crystal  functional  remark  Al-H bond length within the adsorbate [Å]
AlH2(EtCp) adsorbed on Al-terminated NiAl(100)  rev-vdW-DF2  an adsorbate's ring lies on the surface, and has nearly left its metal  1.75